First-principles data

With DFT-PBEsol, we obtain for ZnAlInTiO6 (No. 146) a formation energy of -2.39 eV per atom. With DFT-PBEsol, we obtain for BaSrSb (No. 129) a formation energy of -0.82 eV per atom. With DFT-PBEsol, we obtain for NbPtZn (No. 187) a formation energy of -0.52 eV per atom. Calculations on BaCaSr2Au8 (No. 12) with BEEF-vdW (remark: doubtful: it includes the strain energy of another functional's geometry) yield a formation energy of -0.73 eV per atom. Calculations on BaSrCa2Si2 (Pmn21) with TPSS (remark: doubtful: it includes the strain energy of another functional's geometry) yield a formation energy of -0.48 eV per atom. Calculations on strontium monoaluminate (No. 4) with DFT (r2SCAN) yield a formation energy of -3.33 eV per atom. In the lab, SrAl2O4 (P21) shows a formation enthalpy of -554.98 kcal/mol (298 K). Calculations on ZrSeS4 (No. 10) with HSE06+D3(BJ) yield a formation energy of -0.78 eV per atom. Calculations on ScTiCu4SiAl (No. 123) with DFT (r2SCAN) yield a formation energy of -0.34 eV per atom. With MACE-MPA-0 (machine-learned potential), we obtain for TaNb6Au (Pm-3) a formation energy of -0.05 eV per atom. Calculations on ScAl2B6 (No. 191) with hybrid DFT (HSE06) yield a formation energy of -0.35 eV per atom. With DFT (LDA), we obtain for Ga3AlSb2As2 (No. 42) a formation energy of -0.24 eV per atom. Calculations on RuSi2Al6 (No. 189) with DFT (r2SCAN) yield a formation energy of -0.17 eV per atom. Calculations on Si4GeSn3 (P2) with SOGGA yield a formation energy of 0.12 eV per atom. With DFT (r2SCAN), we obtain for ScNaS2 (R-3m) a formation energy of -1.76 eV per atom. With r2SCAN+SOC, we obtain for BaPdZnIn (No. 160) a formation energy of -0.53 eV per atom. Calculations on Al4PN2Sb (P-4m2) with DFT (LDA) yield a formation energy of -0.70 eV per atom. With optPBE-vdW, we obtain for ScRuNiIn (No. 216) a formation energy of -0.38 eV per atom. With DFT (LDA), we obtain for Y2ZrN3 (No. 164) a formation energy of -2.16 eV per atom. Calculations on BaSrMg4 (No. 44) with rev-vdW-DF2 (remark: doubtful: it includes the strain energy of another functional's geometry) yield a formation energy of -0.11 eV per atom. With AM05, we obtain for SrNiAlGe2 (No. 107) a formation energy of -0.45 eV per atom. With SCAN, we obtain for AuCuZnAl (No. 99) a formation energy of -0.32 eV per atom. With PBEsol+D3(BJ), we obtain for CsMg4Bi3 (No. 123) a formation energy of -0.35 eV per atom. Calculations on W3Ta (No. 123) with hybrid DFT (HSE06) (remark: doubtful: it includes the strain energy of another functional's geometry) yield a formation energy of -0.09 eV per atom. Calculations on Mo4GeSn3 (No. 187) with r2SCAN+rVV10 yield a formation energy of 0.28 eV per atom. Calculations on TiTaMo2 (Pmmm) with DFT (LDA) yield a formation energy of -0.09 eV per atom. Calculations on BaAg2TiF8 (No. 10) with DFT-PBEsol yield a formation energy of -2.67 eV per atom. Calculations on W2CuPt (No. 123) with SOGGA yield a formation energy of 0.10 eV per atom. With SCAN+rVV10, we obtain for CdSbI (No. 11) a formation energy of -0.42 eV per atom. With DFT-PBEsol, we obtain for ZrTaAs2 (P-6m2) a formation energy of -0.73 eV per atom. Calculations on Al2Ga2GeAs2Se (No. 5) with hybrid DFT (HSE06) yield a formation energy of -0.47 eV per atom. Calculations on V2MoO8 (No. 35) with DFT (r2SCAN) yield a formation energy of -2.29 eV per atom. With DFT-PBEsol, we obtain for MgGa2SeSTe2 (No. 1) a formation energy of -0.62 eV per atom.